First-principles data

Q: What does hybrid DFT (HSE06) give for Sb on Ge's site in Ag2ZnGeSe4 (I-4)?
A: The ε(+1/0) − E_v is 0.99 eV and the E_c − ε(+1/0) is 0.26 eV.

Q: What does DFT (r2SCAN) give for the (110) surface of Zr4N (Cmce) (ending in half a plane of N over 2 Zr)?
A: The work function is 3.37 eV.

Task: estimate the DFT (r2SCAN) result for the (11-21) surface of NbCrSi (P-62m) (ending in 2 Si over 2 Nb).
Answer: work function 4.56 eV

Task: estimate the r2SCAN with HSE06 band edges result for W_Si in sinoite (N2OSi2).
Answer: ε(-2/-3) − E_v 5.98 eV and E_c − ε(-2/-3) 0.62 eV